When PaPd6Tl (space group P4/mmm) is calculated with r2SCAN, the nearest neighbours (Pa–Pd) is 2.84 Å, the nearest neighbours (Pd–Pd) is 2.84 Å and the nearest neighbours (Pd–Tl) is 2.90 Å. We ran r²SCAN+U+rVV10 on Co2AgCsCl6 (space group No. 15) and found that its nearest neighbours (Co–Cl) is 2.24 Å, its nearest neighbours (Ag–Cl) is 2.71 Å and its nearest neighbours (Cs–Cl) is 3.38 Å. When Al4Ag4Sr (space group No. 87) is calculated with r2SCAN, the nearest neighbours (Ag–Al) is 2.59 Å and the nearest neighbours (Sr–Ag) is 3.41 Å. When GdThAu2 (space group Pmn21) is calculated with r2SCAN, the nearest neighbours (Au–Au) is 3.03 Å, the nearest neighbours (Th–Au) is 3.05 Å and the nearest neighbours (Gd–Au) is 3.06 Å. When Sr3SiCl2 (space group No. 71) is calculated with r²SCAN+rVV10, the nearest neighbours (Sr–Si) is 3.04 Å and the nearest neighbours (Sr–Cl) is 3.08 Å. When Cu2OSe (space group No. 63) is calculated with r2SCAN, the nearest neighbours (Cu–O) is 1.88 Å and the nearest neighbours (Cu–Se) is 2.37 Å. We ran r2SCAN on PuCrLaO6 (space group No. 163) and found that its nearest neighbours (Cr–O) is 1.97 Å, its nearest neighbours (Pu–O) is 2.08 Å and its nearest neighbours (La–O) is 2.45 Å. We ran r²SCAN+U on Na2FeTeO6 (space group R3) and found that its nearest neighbours (Te–O) is 1.92 Å, its nearest neighbours (Fe–O) is 1.94 Å and its nearest neighbours (Na–O) is 2.28 Å. We ran r²SCAN+rVV10 on BaK2SiTe4 (space group No. 121) and found that its nearest neighbours (Si–Te) is 2.55 Å, its nearest neighbours (K–Te) is 3.39 Å and its nearest neighbours (Ba–Te) is 3.40 Å. When PaHgCl2 (space group No. 166) is calculated with r²SCAN+rVV10, the nearest neighbours (Pa–Cl) is 2.80 Å and the nearest neighbours (Hg–Hg) is 3.38 Å. We ran r2SCAN on Ag2GeP2 (space group No. 122) and found that its nearest neighbours (Ge–P) is 2.33 Å and its nearest neighbours (Ag–P) is 2.51 Å. When AlGa3La4 (space group No. 25) is calculated with r2SCAN, the nearest neighbours (Ga–Al) is 2.62 Å, the nearest neighbours (Ga–Ga) is 2.62 Å, the nearest neighbours (La–Ga) is 3.25 Å and the nearest neighbours (La–Al) is 3.29 Å.